Simulation summary

According to HSE06, Pd2TeSeS2 (space group P1) (+1% (001) biaxial strain, out-of-plane dimension fixed) has a calculated smallest direct gap of 1.392 eV.
According to HSE06, TiFe4In (space group F-43m) (remark: doubtful: it includes the strain energy of another functional's geometry) has a formation energy of -0.1 eV per atom.